Calculated properties

gas-phase dissociative ionization e⁻ + SiH2MeCl → SiH2Me + Cl⁺ + 2 e⁻ by r²SCAN-D4//ωB97X-D3(BJ) (remark: not checked against measurements) -> thermodynamic energy threshold E$_{thr}$ at 0 K 17.72 eV
dissociative ionization of gaseous ScCl$_{2}$I into ScClI + Cl⁺ + 2 e⁻ by electron impact by r²SCAN-D4//ωB97X-D3(BJ) (remark: not checked against measurements) -> thermodynamic energy threshold E$_{thr}$ at 0 K 18.23 eV
gas-phase ion-pair dissociation e⁻ + BeBr$_{2}$ → BeBr⁺ + Br⁻ + e⁻ by CCSD(T)//ωB97X-D3(BJ) (remark: not checked against measurements) -> thermodynamic energy threshold E$_{thr}$ at 0 K 10.09 eV
gas-phase dissociative electron attachment e⁻ + TaCl4(NHtBu) → TaCl4 + NHtBu⁻ by PBE0-D3(BJ)//ωB97X-D3(BJ) (remark: not checked against measurements) -> thermodynamic energy threshold E$_{thr}$ at 0 K 2.79 eV
the gas-phase dissociative ionization e⁻ + GeH3(vinyl) → GeH3 + C2H3⁺ + 2 e⁻ by r²SCAN-D4//ωB97X-D3(BJ) (remark: not checked against measurements) -> thermodynamic energy threshold E$_{thr}$ at 0 K 12.12 eV
gas-phase dissociative electron attachment e⁻ + NiCpH → NiCp⁻ + H by r²SCAN-D4//ωB97X-D3(BJ) (remark: not checked against measurements; a ground state's spin is unsure) -> thermodynamic energy threshold E$_{thr}$ at 0 K 2.23 eV
CH$_{2}$C(O)OH⁺ (rearranged) + H + 2e⁻ channel in the electron ionization of gas-phase AcOH, parent molecule: acetic acid by PBE0-D3(BJ)//ωB97X-D3(BJ) -> thermodynamic energy threshold E$_{thr}$ at 0 K 12.40 eV
gas-phase ion-pair dissociation e⁻ + CuI$_{2}$ → CuI⁺ + I⁻ + e⁻ by CCSD(T)//ωB97X-D3(BJ) (remark: not checked against measurements) -> thermodynamic energy threshold E$_{thr}$ at 0 K 7.35 eV
electron-impact fragmentation of WOCl$_{4}$(C$_{2}$H$_{4}$) gas into the anion WOCl$_{4}$⁻ and the cation C$_{2}$H$_{4}$⁺ by PBE0-D3(BJ)//ωB97X-D3(BJ) (remark: not checked against measurements) -> thermodynamic energy threshold E$_{thr}$ at 0 K 6.92 eV
gas-phase dissociative electron attachment e⁻ + SiF3(hfac) → SiF2(hfac) + F⁻, hfac: hexafluoroacetylacetonato by ωB97M-V//ωB97X-D3(BJ) (remark: not checked against measurements) -> thermodynamic energy threshold E$_{thr}$ at 0 K 1.12 eV
gas-phase dissociative electron attachment e⁻ + As(OEt) → As⁻ + OEt by CCSD(T)//ωB97X-D3(BJ) (remark: not checked against measurements; a structure keeps a stray imaginary mode) -> thermodynamic energy threshold E$_{thr}$ at 0 K 1.94 eV
NiO⁺ + H + 2e⁻ channel in electron ionization of gaseous Ni(O)H by PBE0-D3(BJ)//ωB97X-D3(BJ) (remark: not checked against measurements; a ground state's spin is unsure) -> thermodynamic energy threshold E$_{thr}$ at 0 K 11.18 eV